First-principles data

Compound  Space group  Case  Method  Remark  Result
gaseous CoI(CO)3⁻  -  doublet, anion of: tricarbonyliodocobalt  ωB97X-D3(BJ)  -  Hirshfeld charge on Co -0.12 e; Hirshfeld charge on I -0.47 e; Hirshfeld q_min(CO ligand) -0.15 e; highest Hirshfeld charge on any carbonyl ligand -0.10 e; Hirshfeld spin population ρ_spin(Co) 1.04; Hirshfeld spin population ρ_spin(I) 0.06
the aqueous cleavage of the B-O bond of [B(OH)2F-OSiH3]⁻ (a cluster model of borosilicate glass) by H3PO4  -  3 further explicit waters, etchant at 1 mol/L, dissociative path  r2SCAN-D4/SMD//B3LYP-D4  this method missed its lab check; the change with temperature is unreliable  log10 of the reaction rate per bond in 1/s from the Eyring equation at 80 °C with 1 M etchant 7.8; log10 of the reaction rate per bond in 1/s from the Eyring equation at 160 °C with 1 M etchant 7.0
gaseous SnMe3Et  -  name: ethyltrimethyltin  binary-encounter-Bethe (BEB) theory on Hartree-Fock orbitals with an ωB97M-V threshold  not checked against measurements  rate coefficient for ionization by electron impact (Maxwell–Boltzmann distribution, k_BT_e = 2 eV) 4.7e-16 m³/s; rate coefficient for ionization by electron impact (Maxwell–Boltzmann distribution, k_BT_e = 3 eV) 3.8e-15 m³/s; rate coefficient for ionization by electron impact (Maxwell–Boltzmann distribution, k_BT_e = 5 eV) 2.5e-14 m³/s; rate coefficient for ionization by electron impact (Maxwell–Boltzmann distribution, k_BT_e = 10 eV) 1.3e-13 m³/s
Al-doped, O-deficient anatase TiO2 (2 Al_Ti + 1 V_O in 12 f.u.)  -  one SQS realization, zero-stress geometry, s.g. P1, axes in the parent anatase setting with a ≤ b  PBEsol  the same calculation in PBEsol on the r2SCAN+rVV10 structure missed its lab check  ε∞,aa 5.79; relative permittivity at optical frequencies for E ∥ b 5.42; optical dielectric constant along the c axis 5.48
Hf0.5Zr0.5O2 (polar orthorhombic Pca2₁) doped with Al on 6.25% of the cation sublattice and charge-balanced by vacancies on 1.56% of O sites  -  εxx = εyy = -1% referred to the polar phase's (001) plane, this phase's own lowest-energy orientation, one SQS realization, Hf15Zr15Al2O63  PBEsol  not checked against measurements  pseudocubic short-axis length 4.964 Å; intermediate edge length of the pseudocubic cell 5.075 Å; maximum pseudocubic lattice parameter 5.178 Å
complexation equilibrium [Ni(C6H4O2)(H2O)4](aq) + C6H4O2²⁻(aq) ⇌ [Ni(C6H4O2)2(H2O)2]²⁻(aq) + 2 H2O  -  ligand, in any protonation state: catecholate  ωB97M-V/SMD//B3LYP-D4 with no outer waters  this method missed its lab check; the method's mean absolute error on like measurements is 8.1 log units; a structure keeps a stray imaginary mode  base-10 logarithm of the binding constant K at 25 °C 15.9; standard Gibbs free energy of reaction at 25 °C -91.0 kJ mol⁻¹
rutile SnO2  #136  nitrogen replacing oxygen, charge +1, spin 1, about Cs symmetry, nucleus: Sn with 5 O at 1.99 to 2.06 Å and 1 N at 2.43 Å, 2.43 Å from the atom with the most spin  PBEsol on HSE06 geometries  this charge is never the stable one; the isotropic part lacks core polarization  a_iso(¹¹⁹Sn) 188 MHz; ¹¹⁹Sn dipolar hyperfine coupling T (A∥ = a_iso + 2T) -5.42 MHz
gaseous Mo(iPrCp)H2  -  name: dihydrido(isopropylcyclopentadienyl)molybdenum  r2SCAN-D4//ωB97X-D3(BJ)  -  electronic energy of the doublet relative to the quartet 0.21 eV
the aqueous cleavage of the Ge-Ge bond of Ge(SiH3)2(OH)-GeH3 (a cluster model of SiGe) by F⁻  -  3 further explicit waters, etchant at 1 mol/L, direct path with no adduct  LC-ωPBE-D3(BJ)/SMD//B3LYP-D4  this method missed its lab check; the change with temperature is unreliable; ωB97M-V's barriers for Ge and SiGe are far above those from measured etch rates  log10 of the reaction rate per bond in 1/s from the Eyring equation at 80 °C with 1 M etchant -10.3
a-HfO2 with an OH site density of 6.7 sites/nm²  -  reaction O-H* + MoCl5 → O-MoCl4* + HCl at a full inhibitor layer of ethanol (bound by EtOH + OH* → C2H5O* + H2O; 5.9 per nm²), less one molecule per cell,, 1.19 nm² supercell  rev-vdW-DF2//r2SCAN+rVV10  not checked against measurements; from a constrained structure, not a true saddle; one patch of a glass that a learned potential made  transition-state energy relative to the separated reactants -0.12 eV; increase in TS energy caused by the inhibitor, relative to the uninhibited surface, each at its best site 1.52 eV
α-quartz SiO2  #154  native oxygen interstitial adjacent to carbon replacing silicon, charge +1, spin 1/2, about C1 symmetry, nucleus: O with 1 O at 1.33 Å, part of the defect and with the most spin  HSE06  -  ¹⁷O isotropic hyperfine coupling constant -44.8 MHz; electron–nuclear dipolar coupling constant T for ¹⁷O (A∥ = A_iso + 2T) -123 MHz; eQV_zz/h at the ¹⁷O nucleus 20.2 MHz; asymmetry parameter of the electric-field-gradient (EFG) tensor 0.53; net spin within the atom's Voronoi cell 0.723 electrons; s-projected spin magnetization within the atom's PAW sphere 0.010 electrons
AlBr2Cl adsorbate on the Al/Sc-terminated Al3Sc(111) facet  -  -  rev-vdW-DF2  this method missed its lab check  binding energy to the surface (negative if bound) -2.00 eV; formation energy relative to Al(s), HBr(g), HCl(g) and H2(g) -4.99 eV
free-standing α-Al2O3(10-10) slab (corundum, R-3c) with 6 cation layers  -  hkl relative to a 4.8 Å × 4.8 Å × 13.0 Å cell, unpassivated  r2SCAN+rVV10  not checked against measurements  out-of-plane distance between metal-ion layers 1 and 2, numbered from each free surface and averaged over the two 1.113 Å; out-of-plane distance between metal-ion layers 2 and 3, numbered from each free surface and averaged over the two 1.591 Å; out-of-plane distance between metal-ion layers 3 and 4, numbered from each free surface and averaged over the two 1.227 Å
zircon (ZrSiO4)  -  iridium replacing zirconium  r2SCAN  the spin is unsure  Ir local moment for q = 0 (PAW sphere) 0.66 Bohr magnetons
amorphous mixed oxide of indium, gallium and zinc in the atomic proportions 3:1:2  -  Zn atom (bonded to 4 O; 3.70 Å from the defect) at an O vacancy (charge +2; the missing O was bonded to 1 In, 1 Ga and 2 Zn; nearest metals Ga at 1.9 Å, In at 2.4 Å, Zn at 2.4 Å, Zn at 2.9 Å and Zn at 3.0 Å)  HSE06 on r2SCAN geometries  such values missed their lab check; a learned potential made the glass; includes a lasting rearrangement of the glass  C_Q(⁶⁷Zn) 17.2 MHz
diamond-cubic Ge  Fd-3m  Pb on Ge's site, neutral, 1e20 defects/cm³  PBEsol (partly with r2SCAN force constants) + T-matrix and Boltzmann transport  the same calculation in r2SCAN missed its lab check; the host's gap nearly or wholly closes in this functional  average mass-only phonon-defect scattering rate at 0.5 THz 0.053 ns⁻¹; average mass-only phonon-defect scattering rate at 1 THz 1.5 ns⁻¹; average mass-only phonon-defect scattering rate at 1.5 THz 45 ns⁻¹; average mass-only phonon-defect scattering rate at 2 THz 43 ns⁻¹; average mass-only phonon-defect scattering rate at 3 THz 22 ns⁻¹; average mass-only phonon-defect scattering rate at 4 THz 17 ns⁻¹